DFT results

Formula; Case; Theory; Remark; Log10 of the desorption rate constant in s⁻¹ (200 °C); Log10 of the desorption rate constant in s⁻¹ (300 °C); Log10 of the desorption rate constant in s⁻¹ (400 °C)
Al(CH3CH(CH2)CH3)2(iPr-amd) adsorbed on Al/Cu-terminated θ-CuAl2(101); iPr-amd: N,N'-diisopropylacetamidinate; detailed balance with unit sticking on rev-vdW-DF2; this method missed its lab check on binding energies; 8.9; 10.9; 12.3